Computed values

MgAu₂Bi(110) slab [No. 123], 4.8 Å film by HSE06 hybrid DFT => calculated band gap 0.00 eV
Nb₈Co [No. 139] by DFT (PBEsol) => lowest optical phonon at the zone centre (negative if imaginary) 108.2 cm⁻¹
CaSn₂Te₃(100) slab [No. 71], 11.2 Å film by DFT (PBEsol) (remark: doubtful) => surface energy 0.45 J/m2
SnSb3 [Pmm2] by DFT (PBEsol) (remark: doubtful: it relaxed to a cell whose proportions differ from the given one's by over 8%) => density of states within about 0.4 eV of the Fermi level 0.489 states/eV per atom
HfIrSn, slab cut parallel to the (110) plane, about 9 Å thick, with Co for the outermost Ir by BEEF-vdW => work function 4.01 eV
PdCoO₂ delafossite by vdW-DF2 => density of states within about 0.4 eV of the Fermi level 0.346 states/eV per atom
GdScSi(100) slab [No. 139], 8.3 Å film by DFT (PBEsol) => net magnetic moment 2.68 μB/atom
CuAsO4 [I41md], (110) surface, 9.0 Å film by r2SCAN meta-GGA => surface energy 0.49 J/m2
Ag2In2STeSe2 [C2] by HSE06 hybrid DFT => formation energy -0.51 eV/atom
cubic CsK₂Sb, Ra_Cs defect, 1 in 8 by LAK (remark: doubtful: it includes the strain energy of another functional's geometry) => substitution energy 1.00 eV
Nb2Co2SiGe [P-4m2] by HSE06 hybrid DFT => density 7.657 g/cm³, mean distance to the nearest neighbour 2.419 Å, mean distance from Ge to its 4 nearest neighbours 2.439 Å, mean distance from Si to its 4 nearest neighbours 2.409 Å
AgPS [No. 62], Bi_S defect, 1 in 8 by HSE06 hybrid DFT => substitution energy 1.78 eV
Sc₆Au₅Ga(010) slab [No. 65], 7.1 Å film by MACE-MPA-0 (machine-learned potential) => surface energy 0.99 J/m2
CdMg₄ZnO₆ [No. 8] by r2SCAN meta-GGA => density 4.104 g/cm³, mean distance to the nearest neighbour 1.981 Å, lattice constant a 11.98 Å, lattice constant b 3.305 Å, lattice constant c 7.803 Å, β of the conventional cell 103.7 °
ZrPd2Zn2 [P4/mbm], (101) surface, 10.6 Å film by MACE-MPA-0 (machine-learned potential) (remark: doubtful: the cell, or its vacuum, may be too small for this result) => surface energy 1.38 J/m2
Y₂PtN₂ [No. 139], neutral Ptᵢ defect, 25-atom cell, from the pure elements by PET-MAD-S 1.6 (machine-learned potential) => formation energy 3.92 eV
ordered Zr₀.₅Ti₀.₅O₂ [No. 13] by SevenNet-0 (machine-learned potential) => volume 11.0 Å³/atom
YbRu₂Ge₂ [No. 139] by MACE-MPA-0 (machine-learned potential) => volume 18.3 Å³/atom
zinc-blende InAs [F-43m], Hf substituting for In, 1 in 27 by HSE06 hybrid DFT (remark: doubtful) => substitution energy 0.44 eV
LaTaN₂O [No. 57], neutral Va_Ta defect, 40-atom cell by r2SCAN meta-GGA => net spin moment of the cell 5 μB, largest spin moment on one atom 0.760 μB
Rb2MgHF3, (100) film, about 10 Å thick ({100} on the underlying tetragonal axes), with Tl for the outermost Rb by r2SCAN meta-GGA => calculated smallest direct gap 3.041 eV
Au₆Cu [No. 123], neutral Cᵢ defect, 28-atom cell by r2SCAN+D3(BJ) => density of states within about 0.4 eV of the Fermi level 0.276 states/eV per atom
FeCo₈Ni₃ [No. 162] by MEAM (force field) => shear modulus (Hill average) 86.08 GPa, Young's modulus (Hill average) 227.3 GPa, elastic constant C11 333.9 GPa, elastic constant C12 159.8 GPa, elastic constant C13 140.6 GPa, elastic constant C33 347.3 GPa
Hf5Fe4Pd [P4/mmm], (101) surface, 12.1 Å film by r2SCAN+rVV10 => density of states within about 0.2 eV of the Fermi level 0.619 states/eV per atom
Cu₆AuSn [No. 187] by MS2 => density of states within about 0.4 eV of the Fermi level 0.307 states/eV per atom
Sr₂Cu₃Ga₄Ge [No. 115], Si_Ga defect (site 1 of 3), 12.5% Si by r2SCAN+SOC => density of states within about 0.4 eV of the Fermi level 0.370 states/eV per atom
Ba₄ZnO(100) slab [No. 63], 10.2 Å film by r2SCAN meta-GGA => mean distance to the nearest neighbour 2.658 Å, distance between the film's outermost nuclei 9.242 Å, shortest distance between two atoms 2.431 Å
V₂Al₃ [No. 12] by DFT-LDA (remark: doubtful: it includes the strain energy of another functional's geometry) => formation energy -0.23 eV/atom
In₃Se(101̄0) slab [No. 166], 3.4 Å film by DFT-LDA (remark: doubtful) => density of states within about 0.2 eV of the Fermi level 0.326 states/eV per atom
Hf₂TiRh₃ [No. 123] by r2SCAN meta-GGA => formation energy -0.84 eV/atom
ordered Cd₀.₅Zn₀.₅Sn₃O₄ [No. 6] by DFT-LDA => density of states within about 0.4 eV of the Fermi level 0.142 states/eV per atom
Mg₆Bi₂N [No. 225] by MACE-MPA-0 (machine-learned potential) => lowest optical phonon at the zone centre (negative if imaginary) 55.75 cm⁻¹